Simulation summary

alpha-uranic oxide(10$\bar{1}$0) [P$\bar{3}$m1] (13.0 Å slab) was studied in r2SCAN, where its surface energy equals 0.72 J m-2. monoclinic In$_{3}$GaAl$_{2}$Te$_{6}$ [Cm] was studied in SevenNet-l3i5+D3(BJ) (machine-learned potential), where its E$_{f}$ equals -0.27 eV per atom.